Calculated properties

compound & case & method & remark & result \\
\hline
methyl-functionalized amorphous SiO$_{2}$ (model of SiOCH) with 2.8 Si-CH$_{3}$/nm² and 1.4 OH/nm² & reaction O-H* + MoCl5 → O-MoCl4* + HCl at a full inhibitor layer of butylphosphonic acid (bound by BuPO3H2 + OH* → PC4H10O3* + H2O; 0.7 per nm²), 1.45 nm² cell, gas at 10 Pa & transition-state theory on rev-vdW-DF2//r²SCAN+rVV10 & not checked against measurements; one patch of a glass that a learned potential made; the slab may have a lower form; with estimated vibrations & base-10 logarithm of the unimolecular rate constant from the adsorbed state in s⁻¹ at 400 °C -8.5 \\
amorphous Si3N4 with 4.3 NH2 and 4.3 NH per nm² & reaction [C4H7O2]* + Hf(NMe2)4 → NMe2* + [C4H7O2]Hf(NMe2)3 (Hf(NMe2)4 = tetrakis(dimethylamido)hafnium) at a full inhibitor layer of butanoic acid (bound by nPrCOOH + NH2* → C4H7O2* + NH3; 4.3 per nm²), less one molecule per cell,, 1.16 nm² cell, gas at 10 Pa & transition-state theory on optB88-vdW//r²SCAN+rVV10 & not checked against measurements; a higher saddle may lie on the way; its edge-sharing tetrahedra may be unusually reactive; one patch of a glass that a learned potential made; the slab has a lower form; with estimated vibrations & base-10 logarithm of the unimolecular rate constant from the adsorbed state in s⁻¹ at 250 °C -19.6 \\